Calculated properties

crystal, symmetry, functional, remark, second-harmonic coefficient (d14) [pm/V]
tetragonal ordered AlSb0.5P0.5, I-42d, r2SCAN meta-GGA, signs depend on the cell's orientation, -28.9